First-principles data

| Formula | Space group | Functional | Remark | Theoretical VBM–CBM gap [eV] | experimental value |
|---|---|---|---|---|---|
| SnNi2O4 | #227 | LMBJ | not the ground state | 2.14 | - |
| Al3GaAs4 | #121 | HSE06@PBE | - | 2.08 | Ga0.25Al0.75As (alloy, F-43m): band gap = 2.0 eV (300 K, indirect, Schottky barrier photoresponse) |